Simulation summary

| Formula | System | Functional | Remark | lg of the uptake rate on TiN(100) relative to that on SiO2, at 150 °C | lg of the uptake rate on TiN(100) relative to that on SiO2, at 250 °C | lg of the uptake rate on TiN(100) relative to that on SiO2, at 350 °C |
|---|---|---|---|---|---|---|
| bare TiN(100) versus amorphous SiO2 with 4.1 OH per nm² | initial uptake of bis(tert-butylimido)bis(dimethylamido)molybdenum after the inhibitor butanal (100 Pa; a full layer wherever it stays), precursor at 10 Pa | transition-state theory on rev-vdW-DF2//r²SCAN+rVV10 (no better than guessing on published processes) | this method missed its lab check on sticking probabilities; first steps on ideal surfaces, not a film's selectivity; one patch of a glass that a learned potential made; the slab has a lower form; this approach missed its lab check on selectivity; uptake on SiO2 may be too high; uptake on TiN(100) is rough | -62.8 | -52.9 | -46.2 |